Computed values

r2SCAN+D3(BJ)-ATM gives the (110) surface of La2AsSb (P4/mmm) (12.6 Å film) a surface energy of 0.66 J/m². r2SCAN gives the (010) face of orthorhombic V3Mo2Ru intermetallic (Cmmm, no. 65) (12.8 Å film) a density of states within about 0.2 eV of the Fermi level of 0.730 states/eV per atom.